Simulation summary

Calculations on a neutral Zn-on-Ga antisite defect (10-fold site) in Zn₇Ga₃ [No. 2] (30 atoms/cell) with N12 yield a density of states within about 0.4 eV of the Fermi level of 0.271 states/eV per atom.
With BEEF-vdW, we obtain for a neutral Ga vacancy (5-fold site) in SrNiGa3 [I4mm] (25-atom cell) a density of states within about 0.4 eV of the Fermi level of 0.530 states/eV per atom.
Calculations on the (112̄0) surface of BaPdGe₂ [No. 166] (d_slab = 4.3 Å) with HSE06 (remark: doubtful) yield a density of states within about 0.2 eV of the Fermi level of 0.374 states/eV per atom.
With HSE03, we obtain for the (11-20) surface of Zr2N2S [P-3m1] (7.2 Å film) (remark: doubtful: it includes the strain energy of another functional's geometry) a surface energy of 1.64 J/m2.
Calculations on a 2D sheet of AgPbI₃ [No. 36] (2-layer) with HSE12s yield an electron affinity of 3.70 eV.
Calculations on the (110) surface of Pb₃SnSe₄ [No. 123] (d_slab = 12.1 Å) with HSE06 yield a mean distance to the nearest neighbour of 2.823 Å, a distance between the film's outermost nuclei of 9.172 Å and a shortest distance between two atoms of 2.719 Å.
With r2SCAN, we obtain for Y2Cu3Zn4Al [P-4m2] a lattice constant a of 4.006 Å and a lattice constant c of 10.59 Å.
Calculations on Zn substituting for Pt in PtNi2Cu5 [Pbam] (1 in 4) with r2SCAN+SOC yield a density of states within about 0.4 eV of the Fermi level of 0.685 states/eV per atom.
With PBEsol, we obtain for RbKGeF₆ [No. 156] a volume of 15.0 Å³/atom.
With HSE06, we obtain for ordered In₀.₇₅Al₀.₂₅P₀.₅As₀.₅ [No. 42] a shear modulus (Hill average) of 36.13 GPa, a Young's modulus (Hill average) of 92.09 GPa, a Poisson's ratio (Hill average) of 0.274, a Vickers hardness (empirical estimate) of 5.456 GPa, a longitudinal speed of sound in a polycrystal of 4.945 km/s and a transverse speed of sound in a polycrystal of 2.758 km/s.
With r2SCAN, we obtain for LaPt₂Au₂ [No. 71] a bulk modulus of 130 GPa.
With PBEsol, we obtain for a neutral P monovacancy in Ba₂AuP [No. 166] (28 atoms/cell) (remark: doubtful) a net spin moment of the cell of 1.003 μB.